| Compound | Space group | Case | Theory | Calculated maximum gap around the Fermi energy [eV] | Calculated E_gap (HOMO-LUMO) [eV] |
|---|---|---|---|---|---|
| CsICl₂ (caesium dichloroiodide) | R-3m, rhombohedral | iodine-site selenium, site fraction 1/8 | MS2 | 1.955 | 0.000 |